Relaxed structures from a DFT study of Te on Sb's site at the Sb core of the 90° Shockley partial in AlSb (F-43m)

They can include metastable forms and reference structures, such as a clean host or a free molecule. Learned potentials proposed many of the starting structures, and made any amorphous part.

The defect in the dipole's cell (Al288Sb287Te, charge -1), relaxed in r2SCAN:
576
Lattice="21.3824 -21.4636 0.0156 23.9224 21.4636 -0.0279 0 0 17.4789" pbc="T T T"
Sb 11.949 -11.2 0.008
Sb 19.554 -11.184 0.004
Sb 27.089 -11.149 0.003
Al 22.083 -10.287 0.005
Sb 22.125 -7.608 0.01
Sb 29.625 -7.609 0.007
Al 32.138 -6.755 0.024
Al 9.374 -6.67 0.01
Al 24.65 -6.702 0.008
Sb 39.52 -4.158 0.001
Sb 32.207 -4.089 0.042
Sb 9.282 -3.99 0.013
Sb 24.779 -4.025 0.013
Al 4.183 -3.117 0.004
Al 19.793 -3.137 0.005
Al 27.303 -3.108 0.008
Sb 20.161 -0.475 0.002
Sb 27.618 -0.439 0.009
Al 1.247 0.455 0.017
Al 22.687 0.452 -0.005
Sb 23.015 3.118 0.006
Sb 30.603 3.13 0.021
Sb 15.628 3.259 -0.006
Al 25.549 4.035 0.011
Al 18.121 4.073 0.005
Sb 18.198 6.728 0.005
Sb 25.679 6.712 0.004
Sb 33.287 6.661 0.03
Al 35.844 7.545 -0.017
Al 20.699 7.607 0
Al 28.213 7.608 0.01
Sb 20.728 10.273 -0.002
Sb 28.26 10.289 -0.003
Al 15.718 11.122 0.015
Al 23.23 11.18 -0.01
Al 30.793 11.182 0.005
Sb 15.696 13.781 0.046
Sb 23.196 13.854 -0.019
Sb 30.772 13.867 -0.013
Al 18.196 14.648 -0.013
Al 25.704 14.759 -0.02
Sb 3.795 -0.45 0.087
Al 8.663 0.434 0.058
Al 33.207 3.96 0.069
Al 34.723 -3.282 0.154
Al 15.094 0.669 0.321
Sb 35.11 -0.65 0.498
Al 12.729 0.662 1.404
Sb 37.794 -0.649 1.876
Sb 13.326 -3.898 2.016
Al 13.264 -6.605 2.111
Sb 11.931 3.171 2.057
Al 7.062 4.082 2.137
Al 9.471 7.64 2.12
Sb 18.471 -18.328 2.171
Al 20.987 -17.424 2.185
Sb 20.862 -14.751 2.185
Sb 28.361 -14.72 2.168
Al 15.735 -13.908 2.184
Al 23.377 -13.857 2.187
Sb 15.741 -11.201 2.18
Sb 23.339 -11.182 2.187
Sb 30.826 -11.172 2.168
Al 33.348 -10.356 2.183
Al 18.283 -10.292 2.192
Al 25.849 -10.275 2.191
Al 10.692 -10.243 2.198
Sb 33.342 -7.711 2.19
Sb 18.329 -7.602 2.201
Sb 25.881 -7.604 2.192
Sb 10.71 -7.527 2.19
Al 20.874 -6.711 2.197
Al 28.394 -6.716 2.188
Sb 5.501 -3.99 2.197
Sb 21.008 -4.031 2.207
Sb 28.491 -4.042 2.191
Al 38.245 -3.276 2.156
Al 31.001 -3.164 2.206
Al 15.972 -3.075 2.162
Al 23.552 -3.119 2.198
Al 8.028 -3.04 2.237
Sb 31.261 -0.487 2.161
Sb 23.855 -0.449 2.209
Al 19.041 0.433 2.225
Al 5.112 0.464 2.247
Al 26.392 0.479 2.185
Al 42.83 0.477 2.152
Sb 4.602 3.118 2.176
Sb 19.288 3.107 2.192
Sb 26.796 3.139 2.202
Al 37.148 3.855 2.159
Al 21.795 4.018 2.196
Al 29.367 4.027 2.218
Al 14.377 4.148 2.15
Sb 37.117 6.585 2.157
Sb 21.921 6.693 2.187
Sb 29.48 6.712 2.2
Sb 14.444 6.791 2.183
Al 16.959 7.6 2.188
Al 24.433 7.61 2.189
Al 32.039 7.577 2.224
Sb 16.973 10.256 2.195
Sb 24.482 10.289 2.18
Sb 32.082 10.282 2.192
Al 19.473 11.144 2.185
Al 27.001 11.197 2.181
Sb 19.443 13.809 2.183
Sb 26.983 13.878 2.17
Al 21.931 14.729 2.169
Al 29.507 14.791 2.175
Sb 21.827 17.401 2.16
Al 24.309 18.326 2.155
Sb 23.959 20.998 2.166
Al 35.837 -6.856 2.274
Sb 16.546 -0.455 2.258
Sb 34.494 3.011 2.268
Sb 35.795 -4.208 2.372
Sb 7.713 -0.365 2.409
Al 33.757 0.407 2.536
Sb 12.772 -0.408 3.936
Sb 41.509 -0.467 4.25
Al 38.918 0.442 4.161
Sb 14.506 -7.529 4.335
Al 12.17 -3.006 4.262
Al 30.089 0.457 4.322
Sb 15.543 3.108 4.316
Sb 38.549 3.1 4.325
Al 41.09 4.019 4.324
Al 10.731 4.123 4.266
Sb 10.715 6.779 4.294
Sb 25.578 17.422 4.341
Al 20.554 18.33 4.321
Sb 22.246 -18.334 4.371
Al 24.747 -17.431 4.377
Sb 17.057 -14.765 4.364
Sb 24.623 -14.761 4.373
Al 19.588 -13.866 4.37
Al 27.122 -13.862 4.369
Sb 11.957 -11.198 4.375
Sb 19.561 -11.187 4.371
Sb 27.074 -11.196 4.372
Al 22.088 -10.291 4.373
Al 29.578 -10.322 4.36
Al 14.483 -10.241 4.357
Sb 29.575 -7.669 4.372
Sb 22.131 -7.614 4.376
Al 32.095 -6.886 4.373
Al 17.071 -6.667 4.384
Al 24.651 -6.704 4.376
Al 9.458 -6.546 4.382
Sb 32.086 -4.252 4.366
Sb 39.486 -4.097 4.362
Sb 17.169 -3.978 4.398
Sb 24.779 -4.029 4.378
Sb 9.489 -3.813 4.387
Al 4.158 -3.127 4.372
Al 19.76 -3.116 4.392
Al 27.301 -3.123 4.376
Sb 3.789 -0.457 4.371
Sb 27.576 -0.451 4.373
Al 15.272 0.42 4.417
Al 1.266 0.465 4.352
Al 22.677 0.453 4.428
Sb 23.022 3.12 4.385
Sb 30.645 3.098 4.403
Sb 8.235 3.259 4.356
Al 18.047 3.996 4.367
Al 25.554 4.042 4.385
Sb 33.31 6.633 4.419
Sb 18.164 6.669 4.37
Sb 25.69 6.722 4.375
Al 35.863 7.548 4.354
Al 13.21 7.643 4.366
Al 20.67 7.57 4.37
Al 28.223 7.63 4.377
Sb 20.714 10.241 4.364
Sb 13.206 10.29 4.373
Sb 28.285 10.319 4.365
Al 15.728 11.102 4.387
Al 23.215 11.163 4.364
Al 30.823 11.235 4.366
Sb 15.717 13.749 4.416
Sb 23.187 13.839 4.354
Sb 30.84 13.939 4.354
Al 18.186 14.695 4.361
Al 25.692 14.747 4.352
Sb 20.129 -0.454 4.474
Al 33.279 3.92 4.469
Al 34.516 -3.31 4.552
Al 8.826 0.67 4.693
Sb 34.011 -0.686 5.045
Al 11.185 0.655 5.781
Sb 31.394 -0.657 6.354
Sb 37.937 -0.511 6.404
Sb 11.904 3.171 6.434
Sb 18.451 -18.339 6.544
Sb 15.767 -11.161 6.539
Sb 30.828 -11.177 6.545
Al 13.261 -6.605 6.542
Sb 5.475 -4.023 6.547
Sb 13.316 -3.896 6.537
Al 30.972 -3.288 6.548
Al 38.227 -3.194 6.526
Al 42.777 0.457 6.451
Al 14.398 4.039 6.513
Sb 14.428 6.708 6.535
Sb 37.185 6.689 6.54
Al 9.476 7.628 6.496
Sb 24.476 10.277 6.548
Al 19.467 11.129 6.543
Al 26.995 11.183 6.548
Sb 19.446 13.795 6.528
Sb 26.971 13.861 6.536
Al 21.926 14.742 6.53
Al 29.493 14.766 6.532
Sb 21.815 17.42 6.508
Al 24.303 18.339 6.518
Sb 23.959 21.015 6.498
Al 20.973 -17.437 6.556
Sb 20.854 -14.76 6.559
Sb 28.357 -14.714 6.572
Al 15.789 -13.851 6.551
Al 23.37 -13.867 6.561
Sb 23.331 -11.191 6.562
Al 18.306 -10.276 6.555
Al 25.841 -10.288 6.556
Al 33.339 -10.324 6.575
Al 10.697 -10.246 6.562
Sb 33.334 -7.675 6.584
Sb 18.351 -7.595 6.553
Sb 25.867 -7.619 6.564
Sb 10.711 -7.531 6.563
Al 35.846 -6.857 6.608
Al 20.893 -6.708 6.562
Al 28.381 -6.749 6.562
Sb 28.455 -4.084 6.567
Sb 21.03 -4.033 6.562
Al 7.989 -3.063 6.553
Al 23.575 -3.121 6.571
Al 15.929 -3.043 6.607
Sb 23.932 -0.457 6.588
Al 18.824 0.443 6.645
Al 4.898 0.454 6.599
Al 26.456 0.48 6.582
Sb 4.593 3.129 6.554
Sb 19.257 3.101 6.563
Sb 26.807 3.144 6.568
Al 21.778 4.006 6.563
Al 29.371 4.034 6.563
Al 37.265 4 6.553
Al 7.063 4.09 6.568
Sb 21.911 6.684 6.557
Sb 29.484 6.718 6.56
Al 16.938 7.565 6.554
Al 24.426 7.599 6.557
Al 32.036 7.6 6.573
Sb 16.969 10.223 6.564
Sb 32.08 10.299 6.552
Sb 35.815 -4.21 6.658
Sb 7.384 -0.443 6.651
Sb 34.726 3.078 6.653
Sb 16.213 -0.371 6.78
Al 35.494 0.487 6.899
Sb 11.153 -0.432 8.293
Al 11.8 -3.032 8.623
Al 39.147 0.427 8.575
Al 10.742 4.108 8.633
Sb 22.234 -18.339 8.746
Sb 17.061 -14.757 8.742
Sb 24.627 -14.756 8.748
Al 19.59 -13.858 8.747
Al 27.115 -13.813 8.743
Sb 19.561 -11.175 8.747
Sb 27.088 -11.15 8.744
Al 14.497 -10.27 8.731
Al 22.09 -10.281 8.749
Al 29.601 -10.274 8.73
Sb 14.543 -7.575 8.705
Sb 29.626 -7.607 8.748
Al 17.099 -6.697 8.743
Sb 39.497 -4.141 8.676
Sb 17.233 -4.02 8.741
Al 4.181 -3.115 8.743
Sb 41.66 -0.476 8.668
Sb 27.785 -0.448 8.695
Al 30.385 0.458 8.687
Sb 8.299 3.124 8.721
Sb 23.019 3.118 8.749
Sb 30.69 3.122 8.717
Sb 38.569 3.07 8.732
Sb 15.625 3.26 8.735
Al 25.554 4.033 8.75
Al 41.091 4.024 8.718
Al 18.117 4.077 8.748
Sb 18.195 6.731 8.746
Sb 25.681 6.71 8.744
Sb 33.317 6.665 8.746
Sb 10.706 6.762 8.681
Al 13.211 7.611 8.719
Al 20.695 7.61 8.739
Al 28.215 7.604 8.745
Al 35.869 7.564 8.732
Sb 13.206 10.264 8.733
Sb 20.725 10.276 8.733
Sb 28.262 10.286 8.735
Al 15.723 11.097 8.747
Al 23.227 11.185 8.73
Al 30.794 11.186 8.738
Sb 23.193 13.86 8.717
Sb 30.772 13.869 8.724
Al 18.191 14.662 8.704
Al 25.701 14.764 8.719
Sb 25.591 17.439 8.705
Al 20.56 18.308 8.695
Al 24.734 -17.433 8.751
Sb 11.959 -11.185 8.754
Sb 22.134 -7.602 8.754
Al 9.376 -6.671 8.75
Al 24.66 -6.697 8.754
Al 32.14 -6.743 8.768
Sb 32.202 -4.071 8.77
Sb 9.283 -3.991 8.754
Sb 24.799 -4.018 8.759
Al 19.803 -3.132 8.754
Al 27.332 -3.108 8.759
Sb 20.178 -0.471 8.755
Sb 3.785 -0.449 8.826
Al 8.664 0.434 8.799
Al 22.712 0.45 8.76
Al 1.232 0.454 8.755
Al 33.297 3.962 8.788
Sb 15.709 13.746 8.767
Al 34.732 -3.286 8.892
Al 15.09 0.67 9.064
Sb 35.254 -0.669 9.302
Al 12.726 0.662 10.146
Sb 37.9 -0.694 10.643
Sb 13.326 -3.897 10.758
Sb 11.93 3.172 10.798
Sb 18.462 -18.336 10.928
Al 20.979 -17.427 10.934
Sb 20.861 -14.753 10.931
Sb 28.361 -14.716 10.911
Al 15.74 -13.906 10.929
Al 23.376 -13.855 10.931
Sb 15.747 -11.199 10.924
Sb 23.345 -11.179 10.931
Sb 30.824 -11.165 10.913
Al 18.288 -10.288 10.935
Al 25.856 -10.266 10.934
Al 33.338 -10.333 10.932
Al 10.695 -10.242 10.942
Sb 33.331 -7.683 10.947
Sb 18.338 -7.597 10.944
Sb 25.897 -7.594 10.937
Sb 10.711 -7.526 10.933
Al 20.884 -6.706 10.941
Al 28.412 -6.698 10.935
Al 13.265 -6.604 10.854
Sb 5.498 -3.991 10.936
Sb 28.531 -4.023 10.944
Al 38.266 -3.333 10.874
Al 15.972 -3.074 10.903
Al 23.58 -3.112 10.946
Sb 31.398 -0.476 10.948
Sb 23.956 -0.447 10.941
Al 26.539 0.456 10.915
Al 42.794 0.464 10.879
Sb 4.603 3.12 10.916
Sb 19.288 3.112 10.932
Sb 26.826 3.129 10.922
Al 37.145 3.853 10.92
Al 21.796 4.023 10.934
Al 29.397 4.003 10.922
Al 7.062 4.085 10.878
Al 14.375 4.149 10.891
Sb 37.128 6.585 10.911
Sb 21.92 6.698 10.925
Sb 29.494 6.695 10.92
Sb 14.444 6.792 10.925
Al 9.469 7.646 10.863
Al 16.958 7.602 10.931
Al 24.433 7.612 10.926
Al 32.045 7.585 10.937
Sb 16.972 10.256 10.939
Sb 24.481 10.29 10.917
Sb 32.083 10.288 10.92
Al 19.47 11.148 10.918
Al 27.001 11.197 10.917
Sb 19.438 13.813 10.903
Sb 26.981 13.878 10.908
Al 21.926 14.734 10.903
Al 29.506 14.79 10.913
Sb 21.817 17.406 10.88
Al 24.299 18.329 10.888
Sb 23.936 21 10.9
Al 35.85 -6.901 10.987
Sb 21.03 -4.024 10.951
Al 31.051 -3.142 10.967
Al 8.025 -3.04 10.976
Sb 16.545 -0.453 10.998
Al 19.038 0.437 10.965
Al 5.107 0.464 10.985
Sb 34.497 3.058 11.011
Sb 35.828 -4.277 11.069
Sb 7.709 -0.366 11.148
Al 33.887 0.438 11.269
Sb 12.769 -0.408 12.675
Al 12.168 -3.006 13.001
Sb 41.523 -0.479 13.015
Al 38.908 0.344 12.963
Al 10.731 4.125 13.006
Sb 10.716 6.781 13.033
Sb 22.252 -18.333 13.112
Al 24.752 -17.424 13.118
Sb 17.036 -14.8 13.109
Sb 24.632 -14.751 13.114
Al 19.57 -13.883 13.114
Al 27.131 -13.842 13.111
Sb 11.958 -11.203 13.12
Sb 19.557 -11.199 13.113
Sb 27.095 -11.17 13.114
Al 22.086 -10.293 13.115
Al 29.599 -10.274 13.104
Al 14.481 -10.246 13.099
Sb 22.141 -7.613 13.117
Sb 29.622 -7.61 13.12
Sb 14.507 -7.532 13.076
Al 32.134 -6.754 13.132
Al 17.071 -6.668 13.124
Al 24.664 -6.695 13.12
Al 9.455 -6.546 13.121
Sb 32.204 -4.095 13.148
Sb 39.518 -4.132 13.081
Sb 17.172 -3.978 13.135
Sb 24.814 -4.019 13.125
Sb 9.486 -3.813 13.126
Al 4.152 -3.129 13.109
Al 19.763 -3.115 13.126
Al 27.345 -3.104 13.135
Sb 3.783 -0.458 13.107
Sb 27.711 -0.439 13.141
Al 1.257 0.463 13.085
Al 22.705 0.45 13.136
Sb 38.501 3.007 13.1
Sb 15.544 3.108 13.054
Sb 23.032 3.12 13.113
Sb 30.634 3.127 13.139
Sb 8.237 3.26 13.095
Al 18.047 4.001 13.107
Al 25.569 4.033 13.107
Al 41.046 3.975 13.081
Sb 18.164 6.675 13.114
Sb 25.696 6.716 13.104
Sb 33.295 6.678 13.143
Al 35.858 7.541 13.1
Al 13.21 7.649 13.105
Al 20.67 7.576 13.109
Al 28.231 7.619 13.101
Sb 20.711 10.248 13.101
Sb 13.206 10.296 13.111
Sb 28.287 10.31 13.096
Al 15.729 11.107 13.133
Al 23.214 11.165 13.101
Al 30.824 11.229 13.101
Sb 23.182 13.841 13.089
Sb 30.839 13.934 13.091
Al 18.193 14.668 13.097
Al 25.688 14.747 13.089
Sb 25.571 17.422 13.076
Al 20.574 18.322 13.062
Al 34.679 -3.166 13.21
Sb 20.148 -0.453 13.197
Al 15.269 0.421 13.154
Al 30.269 0.463 13.171
Al 33.228 3.985 13.19
Sb 15.715 13.752 13.16
Sb 35.197 -0.582 13.288
Al 8.826 0.671 13.431
Al 11.184 0.656 14.519
Al 42.795 0.449 15.199
Sb 11.906 3.171 15.172
Al 9.48 7.637 15.234
Sb 23.973 21.012 15.246
Sb 18.454 -18.349 15.285
Al 20.974 -17.438 15.294
Sb 20.856 -14.761 15.298
Sb 28.362 -14.708 15.309
Al 15.736 -13.91 15.289
Al 23.374 -13.86 15.299
Sb 15.744 -11.205 15.277
Sb 23.342 -11.181 15.301
Sb 30.836 -11.165 15.282
Al 18.285 -10.301 15.293
Al 25.853 -10.266 15.295
Al 33.344 -10.304 15.307
Al 10.692 -10.246 15.301
Sb 33.348 -7.651 15.318
Sb 18.34 -7.614 15.29
Sb 25.897 -7.591 15.305
Sb 10.708 -7.531 15.302
Al 20.883 -6.718 15.297
Al 28.413 -6.69 15.305
Al 13.258 -6.606 15.28
Sb 5.473 -4.027 15.284
Sb 21.025 -4.041 15.295
Sb 28.543 -4.015 15.323
Sb 13.315 -3.897 15.275
Al 38.319 -3.293 15.288
Al 7.986 -3.064 15.291
Al 23.569 -3.125 15.299
Al 31.067 -3.122 15.332
Al 15.928 -3.043 15.342
Te 38.01 -0.633 15.279
Sb 23.924 -0.459 15.307
Al 4.897 0.454 15.333
Al 26.446 0.478 15.293
Sb 4.598 3.131 15.291
Sb 19.262 3.101 15.297
Sb 26.797 3.144 15.304
Al 37.134 3.852 15.294
Al 14.4 4.039 15.251
Al 21.784 4.006 15.293
Al 29.354 4.045 15.309
Al 7.067 4.094 15.306
Sb 37.125 6.582 15.282
Sb 14.431 6.707 15.271
Sb 21.915 6.685 15.292
Sb 29.476 6.725 15.299
Al 16.938 7.573 15.298
Al 24.432 7.596 15.289
Al 32.027 7.604 15.319
Sb 16.966 10.234 15.314
Sb 24.477 10.275 15.284
Sb 32.076 10.301 15.295
Al 19.468 11.128 15.288
Al 26.998 11.178 15.282
Sb 19.445 13.792 15.278
Sb 26.97 13.857 15.272
Al 21.928 14.734 15.274
Al 29.492 14.762 15.271
Sb 21.82 17.411 15.255
Al 24.306 18.335 15.262
Al 35.856 -6.813 15.351
Sb 35.842 -4.164 15.386
Sb 31.504 -0.467 15.377
Sb 7.383 -0.444 15.388
Al 18.826 0.442 15.366
Sb 34.507 3.03 15.385
Sb 16.215 -0.371 15.512
Al 34.128 0.352 15.501
Sb 11.153 -0.432 17.032
Sb 14.537 -7.585 17.441
Al 11.799 -3.032 17.36
Sb 41.709 -0.489 17.434
Al 39.21 0.405 17.391
Al 30.151 0.477 17.447
Sb 38.553 3.03 17.448
Al 41.075 4.013 17.443
Al 10.744 4.108 17.37
Sb 10.709 6.763 17.416
Sb 25.594 17.435 17.447
Sb 22.241 -18.34 17.481
Al 24.74 -17.432 17.487
Sb 17.047 -14.77 17.476
Sb 24.629 -14.755 17.484
Al 19.58 -13.866 17.482
Al 27.117 -13.813 17.48
Al 14.487 -10.282 17.465
Al 29.601 -10.275 17.467
Al 17.092 -6.704 17.477
Sb 17.226 -4.026 17.475
Sb 8.301 3.124 17.459
Al 13.216 7.609 17.452
Sb 13.211 10.261 17.46
Al 20.582 18.295 17.453
